hybrid DFT (HSE06) gives CsRbP2H4 [Pm] a total magnetic moment per atom of 0.0 μB per atom.